SCAN+rVV10 gives TaVIrCo2 [No. 65] (remark: doubtful: it includes the strain energy of another functional's geometry) a formation energy referenced to the P4/mbm phases of Ta2IrCo2 and V2IrCo2 of 29.87 meV/atom.